Calculated properties

Within r2SCAN, a Ga atom (bonded to 5 O; 3.54 Å from the defect) at interstitial H (charge -1; as H on metal; nearest metals Zn at 1.6 Å, In at 1.8 Å, Ga at 2.5 Å, Zn at 3.0 Å and In at 3.2 Å) in amorphous InGaZnO4 cooled from the melt at 270 K/ps (remark: such values missed their lab check; a learned potential made the glass; usually not the lowest form at this charge) is found to have a quadrupole coupling C_Q of ⁷¹Ga of -19.6 MHz and a field-gradient asymmetry η of 0.28.